Calculated properties

1. H interstitial near the SiO2/Si(001) interface (model 2), interface 1, 7.3 Å deep in Si, 2 bonded Si neighbours when charged +1, 1 when charged -1: TASK (remark: one site in one model; its depth differs with its charge; the same calculation in HSE06 missed its lab check) thermodynamic transition level ε(+1/-1) relative to the Si valence band maximum 0.65 eV
2. an N vacancy near the interface of Si3N4 on Si(001), 0.2 Å into the amorphous Si3N4 from interface 2, at a site bonded to 3 Si: TASK (remark: one site in one model; one charge is only metastable; a nearby site is lower; a lower state of another sort isn't counted; the same calculation in HSE06 missed its lab check) thermodynamic transition level ε(+3/+1) relative to the Si valence band maximum -0.38 eV, thermodynamic transition level ε(+2/+1) relative to the Si valence band maximum -0.55 eV
3. interstitial H near the interfaces of HfO2 on an interfacial SiO2 layer on Si(110), 2.3 Å into the amorphous HfO2 from interface 3, the second interface of SiO2 with HfO2, bonded to 1 O at charge +1, bonded to 3 Hf at charge -1: HISS (remark: one site in one model; one charge is only metastable; the same calculation in HSE06 missed its lab check) thermodynamic transition level ε(0/-1) relative to the Si valence band maximum -0.29 eV
4. interstitial H near the interfaces of Hf0.5Zr0.5O2 on an interfacial SiO2 layer on Si(001), upper (001) Si/SiO2 face, interface 1, 1.0 Å into Si, bonded to 2 Si (charge +1) or 1 Si (charge -1): r2SCAN meta-GGA (remark: one site in one model; a metastable level in HSE06; a lower state of another sort isn't counted; not converged with the cell's size; its depth differs with its charge; the same calculation in HSE06 missed its lab check) thermodynamic transition level ε(0/-1) relative to the Si valence band maximum 0.11 eV